Calculated properties

1. complex of hydrogen with silicon-site nitrogen close to where SiO<sub>2</sub> meets (001)-oriented Si, Si side of interface 1, d = 2.8 Å: HSE06 (remark: one site in one model; shallow levels aren't counted) thermodynamically stable charge state across the entire band gap of Si 0.00 e
2. interstitial O near the interface of HfO2/SiO2 on Si(001), 6.5 Å into the Si from interface 1, the upper (001) face of Si against SiO2, bonded to 2 Si at charge 0: TASK (remark: one site in one model; shallow levels aren't counted) thermodynamically stable charge state across the entire band gap of Si 0.00 e